HSE06 on HSE06+D3(BJ) geometries predicts that a Se atom (bonded to 3 W at 2.52 to 2.56 Å; 3.0 Å from the defect's centre; 1.8 Å into the monolayer WSe2 from the interface) at a Se vacancy (charge -2; 1.6 Å into the monolayer WSe2 from the interface) in a stack of non-crystalline HfO2 on top of a single WSe2 monolayer (remark: one small model of the interface) has an intrinsic-atomic-orbital (IAO) charge of Se (ground state) of -0.22 e.